Computed values

free-standing (100) film of 8 cation layers cut from body-centred tetragonal (P42/mnm) ZnO, indexed on a 5.5 × 5.5 × 3.3 Å cell, bare / r²SCAN+rVV10 (remark: not checked against measurements) / surface stress along the cell's 3.25 Å edge (positive if tensile) -0.93 N/m / surface stress perpendicular to the cell's 3.25 Å edge (positive if tensile) -1.16 N/m / magnitude of the shear surface stress along the cell's 3.25 Å edge 0.00 N/m